Calculated properties

According to r2SCAN, monoclinic Cs3YAc2O6 (C2/m, no. 12) has a dNN(Y–O) of 2.35 Å, a dNN(Ac–O) of 2.55 Å and a dNN(Cs–O) of 3.08 Å.
According to r2SCAN, monoclinic Ca8In2Bi (C2/m, no. 12) has a dNN(Ca–In) of 3.20 Å and a dNN(Ca–Bi) of 3.30 Å.
At the r2SCAN level, orthorhombic Ca2LaRh2 (Immm, no. 71) shows a nearest-neighbour spacing d(Rh–Rh) of 2.71 Å, a dNN(La–Rh) of 2.73 Å and a dNN(Ca–Rh) of 3.11 Å.
According to r2SCAN, ThZrN2Te (P21/m) has a dNN(Zr–N) of 2.08 Å, a dNN(Th–N) of 2.33 Å and a dNN(Zr–Te) of 3.02 Å.
According to r2SCAN, hexagonal ZrPtAl (P-62m, no. 189) has a dNN(Pt–Al) of 2.61 Å and a dNN(Zr–Pt) of 2.82 Å.
According to r2SCAN+U, triclinic Fe4O5F3 (P1, no. 1) has a dNN(Fe–O) of 1.82 Å and a dNN(Fe–F) of 1.99 Å.
At the r2SCAN level, CaPtAs2 (P2/m) shows a dNN(Pt–As) of 2.49 Å and a dNN(Ca–As) of 2.94 Å.
According to r2SCAN, tetragonal ZrNi15In4 (P4/mmm, no. 123) has a dNN(Ni–In) of 2.61 Å, a nearest-neighbour spacing d(Ni–Ni) of 2.61 Å and a dNN(Zr–Ni) of 2.62 Å.
According to r2SCAN+rVV10, BaGa2Te4 (Cccm) has a dNN(Ga–Te) of 2.62 Å and a dNN(Ba–Te) of 3.57 Å.
According to r2SCAN, orthorhombic Na2ZnSi (Cmcm, no. 63) has a dNN(Zn–Si) of 2.35 Å and a dNN(Na–Si) of 3.10 Å.
According to r2SCAN+rVV10, monoclinic CsKIn2Cl4 (P2/m, no. 10) has a dNN(In–Cl) of 3.14 Å, a dNN(K–Cl) of 3.20 Å and a dNN(Cs–Cl) of 3.34 Å.
At the r2SCAN level, cubic Rb2SrCdF6 (Fm-3m, no. 225) shows a dNN(Cd–F) of 2.21 Å, a dNN(Sr–F) of 2.35 Å and a dNN(Rb–F) of 3.23 Å.
According to r2SCAN, SrPdAl4 (Pmma) has a dNN(Pd–Al) of 2.38 Å and a dNN(Sr–Pd) of 3.12 Å.
At the r2SCAN level, monoclinic Ti4GaSn (C2/m, no. 12) shows a nearest-neighbour spacing d(Ti–Ti) of 2.78 Å, a dNN(Ti–Ga) of 2.79 Å and a dNN(Ti–Sn) of 2.87 Å.
According to r2SCAN, trigonal In6GaSn2 (P-3m1, no. 164) has a dNN(In–Ga) of 2.76 Å and a dNN(In–Sn) of 3.32 Å.
At the r2SCAN+U level, Na3Cr3SnO8 (R-3m) shows a dNN(Cr–O) of 2.03 Å, a dNN(Sn–O) of 2.06 Å and a dNN(Na–O) of 2.41 Å.
At the r2SCAN level, tetragonal Sr2Ca2In2N (I41/amd, no. 141) shows a dNN(Ca–N) of 2.49 Å, a dNN(Sr–N) of 2.52 Å and a nearest-neighbour spacing d(In–In) of 3.31 Å.
At the r2SCAN level, hexagonal Sc4MgC2S (P-6m2, no. 187) shows a dNN(Sc–C) of 2.28 Å, a dNN(Sc–S) of 2.63 Å and a nearest-neighbour spacing d(Mg–Mg) of 3.39 Å.
According to r2SCAN, monoclinic Hf3Pt2Al4 (C2/m, no. 12) has a dNN(Pt–Al) of 2.52 Å, a dNN(Hf–Pt) of 2.79 Å and a dNN(Hf–Al) of 2.84 Å.
According to r2SCAN, orthorhombic RbK2H3 (Immm, no. 71) has a dNN(K–H) of 2.80 Å and a dNN(Rb–H) of 2.90 Å.
At the r2SCAN+rVV10 level, monoclinic Eu(NO3)3 (P21/c, no. 14) shows a dNN(N–O) of 1.23 Å and a dNN(Eu–O) of 2.38 Å.
According to r2SCAN+rVV10, monoclinic K2Cr2TiTe6 (C2/m, no. 12) has a dNN(Cr–Te) of 2.75 Å, a dNN(Ti–Te) of 2.78 Å and a dNN(K–Te) of 3.46 Å.
At the r2SCAN level, tetragonal Y2PdAu3Ge4 (P-4m2, no. 115) shows a dNN(Au–Ge) of 2.47 Å, a dNN(Pd–Ge) of 2.56 Å and a dNN(Y–Ge) of 3.16 Å.
At the r2SCAN level, tetragonal Fe2BiO (I41/amd, no. 141) shows a dNN(Fe–O) of 1.90 Å and a dNN(Fe–Bi) of 3.12 Å.